Task: estimate the PBE0-D3(BJ) result for the gas-phase reaction SnH3(NH2) → SnH2(NH2) + H.
Answer: bond dissociation enthalpy at 298 K 290.9 kJ/mol and reaction entropy at 298 K and 1 bar 112 J/(mol K)

Task: estimate the ωB97M(2)//PBE0-D3(BJ) result for the gas-phase reaction RuCpI(CO)2 → RuI(CO)2 + Cp (remark: not checked against measurements; far from the other functionals).
Answer: bond dissociation enthalpy at 298 K 419.9 kJ/mol

Task: estimate the CCSD(T)//PBE0-D3(BJ) result for the gas-phase reaction CoCp(CO)(NMe3) → CoCp(CO) + NMe3 (remark: a ground state's spin is unsure; a large T1 diagnostic).
Answer: bond dissociation enthalpy at 298 K 71.2 kJ/mol

Q: What does r2SCAN-D4//PBE0-D3(BJ) give for the gas-phase reaction GaMeCl2 → GaCl2 + Me (remark: not checked against measurements)?
A: The bond dissociation enthalpy at 298 K is 291.6 kJ/mol.

Task: estimate the PBE0-D3(BJ) result for the gas-phase reaction SiH3(NHMe) → SiH3 + NHMe (remark: not checked against measurements).
Answer: bond dissociation enthalpy at 298 K 379.7 kJ/mol and reaction entropy at 298 K and 1 bar 156 J/(mol K)

Q: What does ωB97M(2)//PBE0-D3(BJ) give for the gas-phase reaction VCl3(NHtBu) → VCl3 + NHtBu (remark: not checked against measurements)?
A: The bond dissociation enthalpy at 298 K is 314.5 kJ/mol.

Task: estimate the CCSD(T)//PBE0-D3(BJ) result for the gas-phase reaction TiEt(NMe2)3 → TiEt(NMe2)2 + NMe2 (remark: not checked against measurements).
Answer: bond dissociation enthalpy at 298 K 364.1 kJ/mol

Q: What does r2SCAN-D4//PBE0-D3(BJ) give for the gas-phase reaction SiH2(NHMe2) → SiH2 + HNMe2 (remark: not checked against measurements)?
A: The bond dissociation enthalpy at 298 K is 152.7 kJ/mol.

Q: What does CCSD(T)//PBE0-D3(BJ) give for the gas-phase reaction GeCl(NMe2)3 → GeCl(NMe2)2 + NMe2 (remark: not checked against measurements)?
A: The bond dissociation enthalpy at 298 K is 312.3 kJ/mol.

Task: estimate the ωB97M(2)//PBE0-D3(BJ) result for the gas-phase reaction AsF2 → AsF + F.
Answer: bond dissociation enthalpy at 298 K 445.0 kJ/mol

Q: What does CCSD(T)//PBE0-D3(BJ) give for the gas-phase reaction Si(GeH3)(OMe)3 → Si(OMe)3 + GeH3?
A: The bond dissociation enthalpy at 298 K is 325.7 kJ/mol.

Task: estimate the PBE0-D3(BJ) result for the gas-phase reaction Zn(acac)2(CO) → Zn(acac)2 + CO (acac: acetylacetonato) (remark: not checked against measurements; a ligand is only loosely held).
Answer: bond dissociation enthalpy at 298 K 7.4 kJ/mol and reaction entropy at 298 K and 1 bar 91 J/(mol K)

Q: What does ωB97M-V//PBE0-D3(BJ) give for the gas-phase reaction SbMe2(NH2) → SbMe2 + NH2 (remark: not checked against measurements)?
A: The bond dissociation enthalpy at 298 K is 275.4 kJ/mol, the Gibbs energy of reaction at 298 K and 1 bar is 231 kJ/mol, the Gibbs energy of reaction at 500 K and 1 bar is 200 kJ/mol and the Gibbs energy of reaction at 700 K and 1 bar is 171 kJ/mol.

Q: What does r2SCAN-D4//PBE0-D3(BJ) give for the gas-phase reaction GeH3Et → GeH2Et + H?
A: The bond dissociation enthalpy at 298 K is 343.5 kJ/mol.

Q: What does r2SCAN-D4//PBE0-D3(BJ) give for the gas-phase reaction SbH2(nPr) → SbH2 + nPr?
A: The bond dissociation enthalpy at 298 K is 205.0 kJ/mol.

Task: estimate the CCSD(T)//PBE0-D3(BJ) result for the gas-phase reaction Al(NMe2)(OiPr)2 → Al(OiPr)2 + NMe2 (remark: not checked against measurements).
Answer: bond dissociation enthalpy at 298 K 391.9 kJ/mol

Q: What does ωB97M-V//PBE0-D3(BJ) give for the gas-phase reaction ZnMeCl → ZnMe + Cl?
A: The bond dissociation enthalpy at 298 K is 458.8 kJ/mol, the Gibbs energy of reaction at 298 K and 1 bar is 420 kJ/mol, the Gibbs energy of reaction at 500 K and 1 bar is 393 kJ/mol and the Gibbs energy of reaction at 700 K and 1 bar is 366 kJ/mol.

Task: estimate the ωB97M-V//PBE0-D3(BJ) result for the gas-phase reaction TaCl2(OiPr)3 → TaCl2(OiPr)2 + OiPr (remark: not checked against measurements).
Answer: bond dissociation enthalpy at 298 K 423.2 kJ/mol, Gibbs energy of reaction at 298 K and 1 bar 362 kJ/mol, Gibbs energy of reaction at 500 K and 1 bar 318 kJ/mol and Gibbs energy of reaction at 700 K and 1 bar 275 kJ/mol

Task: estimate the r2SCAN-D4//PBE0-D3(BJ) result for the gas-phase reaction SbH2(iPr) → SbH2 + iPr.
Answer: bond dissociation enthalpy at 298 K 186.8 kJ/mol

Q: What does PBE0-D3(BJ) give for the gas-phase reaction Al(hfac)3 → Al(hfac)2 + hfac (hfac: hexafluoroacetylacetonato) (remark: not checked against measurements)?
A: The bond dissociation enthalpy at 298 K is 402.8 kJ/mol and the reaction entropy at 298 K and 1 bar is 227 J/(mol K).

Q: What does r2SCAN-D4//PBE0-D3(BJ) give for the gas-phase reaction Bi(OSiMe3)3 → Bi(OSiMe3)2 + OSiMe3 (remark: not checked against measurements)?
A: The bond dissociation enthalpy at 298 K is 338.1 kJ/mol.

Task: estimate the PBE0-D3(BJ) result for the gas-phase reaction TaF4(NMe2) → TaF3(NMe2) + F.
Answer: bond dissociation enthalpy at 298 K 570.2 kJ/mol and reaction entropy at 298 K and 1 bar 144 J/(mol K)

Q: What does ωB97M-V//PBE0-D3(BJ) give for the gas-phase reaction Pb(NMe2)2 → Pb(NMe2) + NMe2 (remark: not checked against measurements)?
A: The bond dissociation enthalpy at 298 K is 188.1 kJ/mol, the Gibbs energy of reaction at 298 K and 1 bar is 135 kJ/mol, the Gibbs energy of reaction at 500 K and 1 bar is 98 kJ/mol and the Gibbs energy of reaction at 700 K and 1 bar is 61 kJ/mol.

Task: estimate the ωB97M(2)//PBE0-D3(BJ) result for the gas-phase reaction Zr(iBu)Cl3 → ZrCl3 + iBu (remark: not checked against measurements).
Answer: bond dissociation enthalpy at 298 K 286.4 kJ/mol